DFT results

With DFT-PBE, we obtain for a sheet of TaSe2 an average nearest-neighbor distance of 2.612 Å, a separation of the outermost nuclei along the surface normal of 3.306 Å, an a of 3.503 Å and a mean Ta-site bond distance (CN = 6) of 2.612 Å. With vdW-DF-cx, we obtain for Au (space group Im-3m) a Hill-averaged Poisson ratio of 0.431. Experimentally, Au (phase not stated) has a Poisson's ratio of 0.42 (rolled, annealed). With PET-OMat-S (machine-learned potential), we obtain for tantalum molybdenum boride (TaMoB4) (space group P-6m2) an elastic stiffness c44 of 220.5 GPa. With DFT-PBE, we obtain for a two-dimensional (2D) nanosheet of copper cobalt iodide (CuCo2I6) (remark: doubtful) a D(EF) of 0.747 states/eV per atom, a DOS spin polarization near EF of 71.81 % and a maximum site-projected spin moment of 0.681 μB. With DFT-PBE, we obtain for Pb2CdSe3 (space group Immm) a mass per unit volume of 7.566 g/cm³, an average nearest-neighbor distance of 2.943 Å, an a of 4.256 Å, a unit-cell edge length b of 6.153 Å, a c lattice constant of 12.80 Å and a mean Cd-site bond distance (CN = 6) of 2.938 Å. Calculations on the Co-Pd compound CoPd (space group P3m1) (spin-polarized, FM) with DFT-r2SCAN yield a density of states within about 0.2 eV of the Fermi energy of 1.034 states/eV per atom, a DOS spin polarization near EF of -66.39 % and a maximum site-projected spin moment of 2.167 μB. In experiments on CoPd (phase not stated), the ordered moment is 2 μB (for Co, neutron diffraction). With GLLB-SC, we obtain for Zn2SSe (space group P3m1) (+0.75% (0001) biaxial strain) a calculated energy gap of 2.91 eV. With HSE06@PBE, we obtain for AlBN2 (space group R3m) (uniaxial strain ε = +0.5% along [0001]) a calculated energy gap of 4.43 eV. Calculations on a two-dimensional (2D) nanosheet of tungsten molybdenum sulfide (WMoS4) with r2SCAN+rVV10 yield a VBM depth below vacuum of 6.07 eV. With DFT (LDA), we obtain for calcium aluminum silicide (CaAl2Si2) (space group P-3m1) (at the lattice parameters of SrAl2Si2) a density of states within about 0.2 eV of the Fermi energy of 0.124 states/eV per atom. With SCAN, we obtain for MgHg2S2Se (space group P3m1) (remark: doubtful: it includes the strain energy of another functional's geometry) a formation enthalpy of -0.67 eV/atom. With WC, we obtain for Si2GeO6 (space group C222) a CBM effective mass of 0.68 m0.